Q: What does DFT-PBEsol give for Pd2 cluster adsorbed on the bare TiN(111) surface with Ti termination (lowest-energy 2D structure, lying flat) (remark: includes a change of the slab's own moment; the slab's magnetism may be an artefact)?
A: The smallest Pd-Pd separation within the cluster is 2.88 Å, the nearest-neighbor distance to a surface Ti atom is 2.51 Å, the overall charge state of the cluster from Bader charge analysis is -1.78 e, the net Hirshfeld spin moment of the cluster is 0.0 μ_B and the adhesion energy of the cluster to the support, without cluster relaxation energy (positive = attractive) is 9.17 eV.